Simulation summary

compound & symmetry & case & functional & remark & activation energy of diffusion at a fixed vacancy concentration [eV] \\
\hline
VN & P-6m2, No. 187 & sodium diffusing by the vacancy mechanism, on the V sublattice, in a pair with one V vacancy & RPBE on r2SCAN geometries & the same calculation in r2SCAN missed its lab check; a structure wasn't relaxed in its final electronic state & 1.95 \\